HSE06 hybrid DFT run on Nb3Sb3O13 [#8] finished: high-frequency dielectric constant = 4.22, wavenumber of the lowest optical phonon at the Γ point = -123 1/cm, top of the phonon spectrum at Γ with the LO–TO correction applied = 929 1/cm
HSE06 hybrid DFT run on LiLuO2 [#141] finished: high-frequency dielectric constant = 3.44, wavenumber of the lowest optical phonon at the Γ point = 105 1/cm, top of the phonon spectrum at Γ with the LO–TO correction applied = 697 1/cm